With r²SCAN+rVV10, we obtain for a 5-layer stack of WS2 in AbA CaC AbA BaB AcA stacking (sites lettered from the bottom, anions in capitals) (remark: not checked against measurements) a conduction band minimum relative to the vacuum above (at 0.53 of the way from Γ to K) of -4.141 eV, a share of the conduction band minimum on layer 1 from the bottom of 9 %, a share of the conduction band minimum on layer 2 from the bottom of 32 %, a share of the conduction band minimum on layer 3 from the bottom of 32 %, a share of the conduction band minimum on layer 4 from the bottom of 22 % and a share of the conduction band minimum on layer 5 from the bottom of 5 %. Calculations on a 5-layer stack of MoS2 in AbA BcB CbC BaB AbA stacking (site order: bottom to top, uppercase = anion) with rev-vdW-DF2 with spin-orbit coupling (remark: not checked against measurements) yield a conduction band minimum relative to the vacuum above (at 0.53 of the way from Γ to K) of -4.651 eV, a share of the conduction band minimum on layer 1 from the bottom of 22 %, a share of the conduction band minimum on layer 2 from the bottom of 36 %, a share of the conduction band minimum on layer 3 from the bottom of 28 %, a share of the conduction band minimum on layer 4 from the bottom of 11 % and a share of the conduction band minimum on layer 5 from the bottom of 3 %.